{"formula": "ReMoO6", "sg": "P4/nmm", "xc": "WC", "remark": "doubtful: it includes the strain energy of another functional's geometry", "relative energy vs. P4212 ordering [meV atom⁻¹]": -12.29}